Simulation summary

Formula  System  Method  Remark  Quadrupole coupling C_Q of ¹⁷O [MHz]
a-InGaZnO4 obtained at a quenching rate of 3 K ps⁻¹  O atom (bonded to 1 In and 2 Ga; 3.10 Å from the defect) at an O vacancy holding one H (charge +1; as H on metal; the missing O was bonded to 2 In and 1 Zn; nearest metals Zn at 1.8 Å, In at 2.1 Å, In at 2.1 Å, Ga at 3.3 Å and Zn at 3.5 Å)  LAK on r2SCAN geometries  such values missed their lab check; a learned potential made the glass  5.12